Simulation summary

compound, system, functional, remark, computed band gap (counting any defect levels) [eV]
polar orthorhombic (Pca21) Hf0.25Zr0.75O2 with Si on 6.25% of the cation sites, "stress-free, one quasi-random Zr23Hf7Si2O64 cell", HSE06 on r2SCAN+rVV10 geometries, not checked against measurements; a more distorted form of the stress-free polar phase is lower, 5.6